Calculated properties

Calculations on the reaction Si-C + H2O → Si-OH + H-C of one molecule with one Si-C bond in Si46N32C26H28 model of a-SiCN:H at 21 at% H (single typical site: bond length 1.9 Å, Si under attack with 2 N and 2 C neighbors, departing C with 2 H and 2 Si neighbors and angles to the bond of 107°, 110° and 112°) with r2SCAN on r2SCAN+rVV10 geometries (remark: barely checked against measurements; the glass is a bond-switching model; other bonds change too; this glass's gap and easiest reactions may be those of defects; probably about 0.2 eV too low, to judge by coupled cluster on molecules; includes the molecule's move from another atom, where it may react more easily) yield a barrier height from the molecule's lowest-energy configuration adjacent to the bond of 1.46 eV. Calculations on the reaction Si-O + H2 → Si-H + H-O of one molecule with one Si-O bond in amorphous SiO2 (at one 1.63 Å bond picked as typical, with the attacked Si bonded to 4 O, and the leaving O to 2 Si at an angle of 128° to the bond) with r2SCAN+rVV10 (remark: this method missed its lab check on reaction energies; a learned potential made the glass) yield a product-state energy with the free molecule plus empty glass as the zero of energy (negative = more stable) of 1.61 eV. Calculations on an interstitial copper atom in cubic gallium(III) arsenide (lowest-energy configuration for each charge state) with r²SCAN yield an isotropic elastic dipole in charge state +1 with the Fermi level at the VBM (positive for lattice expansion) of 4.4 eV. Calculations on RuO4 adsorbed on a full inhibitor layer of pivalic acid (bound by tBuCOOH → C5H9O2* + ½ H2; 3.9 per nm²), less one molecule per cell, on bare TiN(100) (1.78 nm² cell, gas at 10 Pa) with transition-state theory on optB88-vdW//r2SCAN+rVV10 (remark: not checked against measurements; its electronic state is in doubt; with estimated vibrations) yield a log10 of the equilibrium fractional coverage by the intact molecule at 250 °C, ignoring reactions of 0.0. Calculations on ruthenium monoaluminide (space group Pm-3m) (under uniaxial strain perpendicular to (110), in-plane lattice parameters fixed) with r²SCAN (remark: run without spin, though a magnetic state lies lower at the highest stress; past the first instability in r2SCAN) yield a lowest vibrational frequency of a small supercell strained 18% in tension (rigid translations removed, imaginary shown as negative) of -0.88 THz and a lowest vibrational frequency of a small supercell strained 21% in tension (rigid translations removed, imaginary shown as negative) of -1.94 THz. Calculations on a pair made of nitrogen on the oxygen site and an oxygen vacancy in hafnium dioxide (space group Pca21) (at the energy minimum of the migration path) with GGA-PBEsol (remark: a rival form or path lies close; not checked against measurements) yield a minimum principal component of the elastic dipole tensor, charge state -1, Fermi level at the valence band maximum (positive for expansion) of -1.1 eV, a middle eigenvalue of the elastic dipole tensor, charge state -1, EF at the valence band maximum (positive for lattice expansion) of -0.8 eV and a maximum eigenvalue of the elastic dipole tensor Pij for q = -1 and EF = E_VBM (positive = expansive) of 3.6 eV. Calculations on Bi on Si's site next to Ge on Si's site in diamond cubic Si (space group Fd-3m) (charge +1, atom: Ge with 3 Si at 2.38 Å and 1 Bi at 2.66 Å, part of the defect) with r2SCAN ΔSCF (remark: such values missed their lab check; one k-point can split like atoms by about 0.3 eV) yield a Ge 2p BE shift referenced to the germanium-on-silicon defect with charge 0 of 0.51 eV, an initial-state Ge 2p binding-energy shift with respect to the Ge_Si defect with charge 0 of 0.57 eV and a final-state relaxation contribution to the Ge 2p BE shift (reference: Ge on the Si sublattice at charge 0) of -0.06 eV. Calculations on the gas-phase dissociation WF2Cl2⁻ → WFCl2⁻ + F with ωB97M-V//ωB97X-D3(BJ) (remark: not checked against measurements; a ground state's spin is unsure) yield a 0 K dissociation energy of 6.15 eV.